DFT results

Q: What does LDA give for a 2D slab of ScGeBiTe<sub>4</sub> (+1.5% biaxial strain in its plane) (remark: doubtful)?
A: The ionization potential is 6.00 eV.

Q: What does PBEsol give for Pb<sub>4</sub>Ge<sub>7</sub>C<sub>5</sub> (Pm, no. 6)?
A: The density of states within about 0.4 eV of the Fermi level is 0.283 states/eV per atom.

Q: What does r2SCAN give for Zr3Ir4Ge4 (Immm)?
A: The density of states within about 0.4 eV of the Fermi level is 0.455 states/eV per atom.

Task: estimate the PBEsol result for Au<sub>2</sub>Cu<sub>2</sub>Ni<sub>5</sub> (Immm, no. 71) (-1% biaxial strain in the (001) plane).
Answer: density of states within about 0.2 eV of the Fermi level 1.347 states/eV per atom, spin polarisation near the Fermi level -58.70 %, largest spin moment on one atom 0.376 μB, energy relative to the unstrained cell 2.444 meV/atom and mean in-plane stress, positive in tension -3.145 GPa

Q: What does LAK give for BaSbAs (P21/m) (remark: doubtful: it includes the strain energy of another functional's geometry)?
A: The formation energy is -0.84 eV per atom.

Task: estimate the GLLB-SC result for PbTl<sub>2</sub>Br<sub>4</sub> (C2/m, no. 12) (-1.2% uniaxial strain along [100]).
Answer: mean electron effective mass 0.36 electron masses

Q: What does PBEsol give for ZrNbMn2 (I41/amd) (spins alternating (001) planes)?
A: The lattice constant a is 6.169 Å, the lattice constant c is 12.31 Å, the density is 8.336 g/cm³ and the mean distance to the nearest neighbour is 2.620 Å.

Task: estimate the r2SCAN result for SrMoW5S8 (P1) (at 5 GPa).
Answer: volume 18.2 Å³ per atom

Q: What does r2SCAN give for Cu<sub>2</sub>Sc<sub>2</sub>GeSiSb<sub>2</sub> (P-4m2, no. 115)?
A: The bulk modulus is 84 GPa.

Task: estimate the r2SCAN+D3(BJ) result for C<sub>6</sub>H<sub>2</sub>B<sub>2</sub>Cl<sub>2</sub>Se<sub>4</sub> (P-1, no. 2) (-3% biaxial strain in the (001) plane).
Answer: mean electron effective mass 1.13 electron masses

Q: What does LDA give for a 2D slab of NbSe<sub>2</sub>Cl<sub>2</sub> (+2% uniaxial strain in its plane, at right angles to a shortest lattice vector, other dimensions held)?
A: The calculated smallest direct gap is 1.077 eV.

Q: What does HSE06+D3(BJ) give for C<sub>14</sub>H<sub>8</sub>CuP<sub>6</sub>O<sub>2</sub> (P-1, no. 2) (at 3 GPa)?
A: The density of states within about 0.4 eV of the Fermi level is 0.071 states/eV per atom.